Simulation summary

formula & case & functional & remark & result \\
\hline
Ir(111) clean surface & reaction Ru(EtCp)2 → Ru(EtCp)* + EtCp* (dissociative adsorption), periodic surface cell, 1.02 nm² & r2SCAN+rVV10 & - & zero-point correction to ΔE$_{rxn}$, from the separated reactants to the product -0.06 eV \\
β-Si3N4(0001) with 6.0 NH2 and 6.0 NH per nm² & reaction N-GaMe2* + NH3 + NH3 → N-GaMe(NH2)* + CH4 + NH3 (co-reactant's ligand exchange; following N-H* + GaMe3 → N-GaMe2* + CH4; the grafted Ga is bonded to one N and one NH2 of the surface), 1.50 nm² cell & r2SCAN+rVV10 & other bonds change too & ZPE correction to the reaction energy from separated reactants to separated products -0.04 eV \\
MgF$_2$ (110) surface & ligand transfer F* + B(CH3)3 → CH3* + BF(CH3)2, which hands CH3 to a top Mg atom (originally bonded to 5 F), 1.58 nm^2 surface supercell & r2SCAN+rVV10 & the product has a lower form & ZPE correction to the reaction energy (separated reactants → separated products) -0.05 eV \\
Ge(100)-(2×1), with one Br on each dimer atom & etch step (*Ge)2GeBr2 + F(g) → (*Ge)GeBr2F + *Ge• (F• breaking the Ge-Ge back bond; once the site has reacted with 1 Br2), 1.28 nm² cell & r2SCAN+rVV10 & includes the strain of a crowded layer; its electronic state is in doubt; one ligand starts as a bridge to another atom; other bonds change too & change in zero-point energy from the separated reactants to the product 0.03 eV \\